Computed values

With r2SCAN, we obtain for MgLaCu2Al [I-4m2] a density of states within about 0.2 eV of the Fermi level of 0.766 states/eV per atom.
With PBEsol, we obtain for Mn$_2$Al$_3$Si$_2$ [Cm] a density of states within about 0.2 eV of the Fermi level of 0.575 states/eV per atom, a spin polarisation near the Fermi level of -17.02 % and a largest spin moment on one atom of 0.137 μB.
With r2SCAN+rVV10, we obtain for Ni3CuSn3 [Cm] a density of states within about 0.2 eV of the Fermi level of 0.503 states/eV per atom.
With r2SCAN, we obtain for the (100) surface of Ru2Co3 [C2/m] (3.6 Å film) a density of states within about 0.2 eV of the Fermi level of 0.990 states/eV per atom, a spin polarisation near the Fermi level of -41.40 % and a largest spin moment on one atom of 2.113 μB.
Calculations on the (110) surface of Fe2IrAl3 [P4/mmm] (4.1 Å film) with PBEsol (remark: doubtful) yield a density of states within about 0.2 eV of the Fermi level of 0.648 states/eV per atom.
Calculations on Co$_2$Sn$_3$ [P6$_3$/mmc] with r2SCAN+rVV10 yield a density of states within about 0.2 eV of the Fermi level of 0.662 states/eV per atom.
Calculations on NaFeH$_3$(11$\bar{2}$0) [P6$_3$/mmc] (7.5 Å film) with r2SCAN yield a density of states within about 0.2 eV of the Fermi level of 0.230 states/eV per atom, a spin polarisation near the Fermi level of -37.39 % and a largest spin moment on one atom of 1.998 μB.
Calculations on the (11-20) surface of BaRhPd2Ga4 [R-3m] (6.4 Å film) with vdW-DF-cx yield a density of states within about 0.2 eV of the Fermi level of 0.526 states/eV per atom.
With r2SCAN+SOC, we obtain for epsilon-Fe2N-type W$_2$C(11$\bar{2}$0) (5.2 Å film) a density of states within about 0.2 eV of the Fermi level of 0.537 states/eV per atom.
With PBEsol, we obtain for TiWO$_3$(100) [C2/m] (10.4 Å film) a density of states within about 0.2 eV of the Fermi level of 0.545 states/eV per atom.
With PBEsol, we obtain for the (110) surface of Hf2VZn [P4/mmm] (20.8 Å film) (remark: doubtful) a density of states within about 0.2 eV of the Fermi level of 1.206 states/eV per atom, a spin polarisation near the Fermi level of 7.46 % and a largest spin moment on one atom of 1.314 μB.
With LDA, we obtain for 4H hexagonal Ag(11$\bar{2}$0) (8.6 Å film) (remark: doubtful) a density of states within about 0.2 eV of the Fermi level of 0.148 states/eV per atom.
Calculations on the (100) surface of ScZr2Au6 [C2/m] (8.6 Å film) with r2SCAN+SOC yield a density of states within about 0.2 eV of the Fermi level of 0.541 states/eV per atom.
With r2SCAN, we obtain for a (100) slab of HfZrMo (about 8 Å thick, with Sc for the outermost Zr) a density of states within about 0.2 eV of the Fermi level of 1.258 states/eV per atom.
With HSE12s, we obtain for Pt$_6$Ni$_5$P(001) [Immm] (17.2 Å film) (remark: doubtful: the run may have ended in a false, metastable or unconverged electronic or spin state) a density of states within about 0.2 eV of the Fermi level of 0.272 states/eV per atom, a spin polarisation near the Fermi level of -8.27 % and a largest spin moment on one atom of 1.682 μB.
Calculations on BiMnSe$_3$ [P2$_1$/m] with r2SCAN yield a density of states within about 0.2 eV of the Fermi level of 0.384 states/eV per atom, a spin polarisation near the Fermi level of 31.74 % and a largest spin moment on one atom of 3.609 μB.
Calculations on the (010) surface of NbNiGe [Pnma] (5.6 Å film) with PBEsol yield a density of states within about 0.2 eV of the Fermi level of 0.813 states/eV per atom.
Calculations on the (010) surface of Ag3SeF2 [Immm] (10.3 Å film) with r2SCAN+SOC yield a density of states within about 0.2 eV of the Fermi level of 0.246 states/eV per atom.
Calculations on a (100) slab of YSc$_2$Sb$_3$ (about 8 Å thick ({110} on the underlying cubic axes), with Lu for the outermost Y) with PBEsol yield a density of states within about 0.2 eV of the Fermi level of 0.310 states/eV per atom.
With BLYP, we obtain for SrIrNiSb$_2$(100) [P4/nmm] (13.6 Å film) a density of states within about 0.2 eV of the Fermi level of 0.653 states/eV per atom.
Calculations on BaCu2Si [P63/mmc] with MGGAC yield a density of states within about 0.2 eV of the Fermi level of 0.376 states/eV per atom.
Calculations on a sheet of NbWS4 [Cm] (1 layer) with r2SCAN+rVV10 yield a density of states within about 0.2 eV of the Fermi level of 0.406 states/eV per atom.
With PBEsol, we obtain for a (001) slab of Au$_3$Ga$_2$Al (about 10 Å thick ({001} on the underlying tetragonal axes), with Pt for the outermost Au) a density of states within about 0.2 eV of the Fermi level of 0.342 states/eV per atom.
Calculations on the (010) surface of Ti4In [Immm] (3.9 Å film) with LDA yield a density of states within about 0.2 eV of the Fermi level of 1.367 states/eV per atom.
With r2SCAN+SOC, we obtain for LaRhGa$_3$(100) [I4mm] (6.4 Å film) a density of states within about 0.2 eV of the Fermi level of 0.665 states/eV per atom.
With LDA, we obtain for V$_2$Ru [Cmcm] a density of states within about 0.2 eV of the Fermi level of 0.728 states/eV per atom.
With r2SCAN+SOC, we obtain for the (100) surface of Ti2IrGe2 [P4/mnc] (12.8 Å film) a density of states within about 0.2 eV of the Fermi level of 0.577 states/eV per atom.
Calculations on Mg$_5$In$_6$Ga(001) [Immm] (13.5 Å film) with HSE06 (remark: doubtful) yield a density of states within about 0.2 eV of the Fermi level of 0.376 states/eV per atom.
Calculations on a (100) film of ScAu8Ag2 (about 14 Å thick (on the ordered crystal's own axes)) with vdW-DF-cx (remark: doubtful) yield a density of states within about 0.2 eV of the Fermi level of 0.288 states/eV per atom.
Calculations on the (100) surface of Fe3Pt2Ni [C2/m] (19.2 Å film) with HSE06 yield a density of states within about 0.2 eV of the Fermi level of 0.386 states/eV per atom, a spin polarisation near the Fermi level of -38.88 % and a largest spin moment on one atom of 3.477 μB.
Calculations on the (100) surface of Zr5TiC6 [C2/m] (6.9 Å film) with HSE06 yield a density of states within about 0.2 eV of the Fermi level of 0.106 states/eV per atom.
With HSE06, we obtain for HfGaAl(001) [P4/nmm] (14.0 Å film) a density of states within about 0.2 eV of the Fermi level of 0.422 states/eV per atom.